Calculated properties

Calculations on the barium ruthenium hydride Ba₂RuH₆ (space group Fm3̄m, no. 225) with DFT-PBE yield a net spin moment of 0.00 μB per atom.

Calculations on Sr₂SbI₃ (space group C2/m, no. 12) with hybrid DFT (HSE06) yield a theoretical E_g^dir of 1.31 eV.

Calculations on the rubidium thallium silver sulfide Rb₂TlAgS₂ (space group C2, no. 5) with DFT (r2SCAN) yield a V/N of 34.1 A^3/atom.

With DFT-PBE, we obtain for EuGa4 (space group I4/mmm) a theoretical electronic band gap of 0.00 eV.